DFT results

| compound | symmetry | system | method | result |
|---|---|---|---|---|
| ZrMn₆GaSi₅ | P6̄m2 | - | SevenNet-0 (machine-learned potential) | elastic constant C44 53.76 GPa; isotropic Poisson ratio (VRH) 0.355; polycrystalline longitudinal sound velocity 6.300 km s⁻¹; transverse acoustic velocity v_T in polycrystalline form 2.983 km s⁻¹; Debye temperature (elastic) 426.6 K |
| Ba2Ag2ZnO2S2 | I4/mmm | - | SevenNet-0+D3(BJ) (machine-learned potential) | elastic constant C44 30.64 GPa; isotropic Poisson ratio (VRH) 0.304; polycrystalline longitudinal sound velocity 4.068 km s⁻¹; transverse acoustic velocity v_T in polycrystalline form 2.159 km s⁻¹; Debye temperature (elastic) 271.1 K |
| MgTlAlTe₄ | I4̄ | at the lattice parameters of MgInAlTe₄ | PET-OMAD-S (machine-learned potential) | elastic constant C44 19.23 GPa; isotropic Poisson ratio (VRH) 0.283; polycrystalline longitudinal sound velocity 2.890 km s⁻¹; transverse acoustic velocity v_T in polycrystalline form 1.590 km s⁻¹; Debye temperature (elastic) 165.0 K |
| LiSmSe2 | R-3m | - | PET-OMat-S (machine-learned potential) | elastic constant C44 15.73 GPa; isotropic Poisson ratio (VRH) 0.264; polycrystalline longitudinal sound velocity 3.590 km s⁻¹; transverse acoustic velocity v_T in polycrystalline form 2.033 km s⁻¹; Debye temperature (elastic) 232.2 K |
| V₂MoSi₅C₈ | R3m | - | PET-OMAD-S (machine-learned potential) | elastic constant C44 67.23 GPa; isotropic Poisson ratio (VRH) 0.295; polycrystalline longitudinal sound velocity 9.075 km s⁻¹; transverse acoustic velocity v_T in polycrystalline form 4.892 km s⁻¹; Debye temperature (elastic) 733.9 K |
| Sn₅C₃Ge₂ | P3m1 | - | PET-MAD-S 1.6 (machine-learned potential) | elastic constant C44 37.40 GPa; isotropic Poisson ratio (VRH) 0.279; Vickers hardness H_V from an empirical formula 6.331 GPa; polycrystalline longitudinal sound velocity 4.667 km s⁻¹; transverse acoustic velocity v_T in polycrystalline form 2.582 km s⁻¹; Debye temperature (elastic) 313.2 K |
| NbVN | P4/nmm | - | PBEsol | elastic constant C44 124.9 GPa; isotropic Poisson ratio (VRH) 0.266; polycrystalline longitudinal sound velocity 8.041 km s⁻¹; transverse acoustic velocity v_T in polycrystalline form 4.543 km s⁻¹; Debye temperature (elastic) 668.2 K |
| MgCuZn₂O₄ | I4̄2m | - | MACE-MPA-0 (machine-learned potential) | elastic constant C44 51.12 GPa; isotropic Poisson ratio (VRH) 0.388 |
| Sc₂CoIn₈ | P4/mmm | - | PET-OMat-S (machine-learned potential) | elastic constant C44 24.02 GPa; isotropic Poisson ratio (VRH) 0.320; polycrystalline longitudinal sound velocity 3.631 km s⁻¹; transverse acoustic velocity v_T in polycrystalline form 1.867 km s⁻¹; Debye temperature (elastic) 221.2 K |
| Nb₃PbO₆ | P6₃22 | - | MACE-MPA-0 (machine-learned potential) | elastic constant C44 24.26 GPa; isotropic Poisson ratio (VRH) 0.319; polycrystalline longitudinal sound velocity 5.536 km s⁻¹; transverse acoustic velocity v_T in polycrystalline form 2.853 km s⁻¹; Debye temperature (elastic) 389.3 K |
| NbCo₄Al₃ | P4/mmm | - | MACE-MPA-0 (machine-learned potential) | elastic constant C44 108.0 GPa; isotropic Poisson ratio (VRH) 0.280; polycrystalline longitudinal sound velocity 6.802 km s⁻¹; transverse acoustic velocity v_T in polycrystalline form 3.758 km s⁻¹; Debye temperature (elastic) 539.4 K |
| Hf₃CoNi₂Si₃ | P3m1 | - | MACE-MPA-0 (machine-learned potential) | elastic constant C44 56.60 GPa; isotropic Poisson ratio (VRH) 0.377; polycrystalline longitudinal sound velocity 4.408 km s⁻¹; transverse acoustic velocity v_T in polycrystalline form 1.960 km s⁻¹; Debye temperature (elastic) 259.9 K |